Crystal & Space group & Case & Functional & Remark & Result \\
\hline
Zr5Te4 & I4/m & Cl dopant on a Te site, 1 in 12 & r2SCAN meta-GGA & - & a 10.84 Å; unit cell dimension c 3.837 Å; avg. dopant–NN distance (6 neighbors) 2.826 Å; change in average atomic volume -1.598 % \\
strontium metatantalate (11-20) & P-31m & 10.6 Å film & HISS & - & ionization energy 9.39 eV \\
PtFeRuV & Pmmm & neutral vacancy on the vanadium sublattice, 32-atom cell & r2SCAN meta-GGA & doubtful & DOS within ~0.4 eV of E_F 0.792 states/eV per atom; spin polarization P close to the Fermi level -38.67 %; net magnetic moment of the simulation cell (spin only) 23.33 μ_B; max. atomic spin moment m_s 3.232 μ_B \\
Ga4AsP2Bi & P-42m & - & mBJ & - & harmonic mean of the directional hole effective masses 0.151 m_e \\
Ta4CN3 (11-20) & P-6m2 & 5.9 Å film & vdW-DF2 & - & WF 4.74 eV \\
La8Al2Ge & C2/m & (001) surface, 13.4 Å film & HISS & - & calculated energy gap 0.00 eV \\
CoSc2Mg2 & I4/mmm & - & mBEEF & - & DOS within ~0.4 eV of E_F 0.404 states/eV per atom; spin polarization P close to the Fermi level 14.81 %; max. atomic spin moment m_s 1.369 μ_B \\
Pb7MgSe8 & C2/m & - & r2SCAN meta-GGA & - & average nearest-neighbor distance around Se (CN = 6) 3.055 Å \\
gallium-III (110) & - & 9.9 Å film & HSE06 hybrid DFT & - & DOS within ~0.2 eV of E_F 0.477 states/eV per atom \\
AgIBr2 & C2/m & - & r2SCAN meta-GGA & - & a 7.528 Å; unit cell dimension b 4.223 Å; unit cell dimension c 8.021 Å; crystal density 5.148 g cm⁻³; average nearest-neighbor distance 2.770 Å; lattice parameter β (conventional cell) 93.32 ° \\
Zn5Pd6Fe & C2/m & - & optB88-vdW & doubtful: it includes the strain energy of another functional's geometry & ΔH_f -0.48 eV/atom \\
ZnRh4Sc3 (10-10) & R-3m & 3.8 Å film & DFT (PBEsol) & - & surface energy 2.02 J m⁻² \\